DFT results

zinc-blende BP (space group F-43m), -2.4% uniaxial strain along [001], other dimensions held by PET-MAD-S 1.6 (machine-learned potential) → frequency of the lowest Γ-point optical mode (negative values denote imaginary frequencies) 825.9 cm^-1
KCsBr2 (space group Fm-3m), with the lattice vectors of RbKBr2 by r²SCAN → frequency of the lowest Γ-point optical mode (negative values denote imaginary frequencies) 85.40 cm^-1, average high-frequency dielectric constant 2.937, long-wavelength refractive index n∞ averaged over polarisation directions 1.714, ne − no 0.000
NiPt (space group R-3m), +1% biaxial (11-20) strain at constant perpendicular cell length by GGA-PBEsol → frequency of the lowest Γ-point optical mode (negative values denote imaginary frequencies) 127.6 cm^-1
antiperovskite AlLa3C by r²SCAN → frequency of the lowest Γ-point optical mode (negative values denote imaginary frequencies) -257.1 cm^-1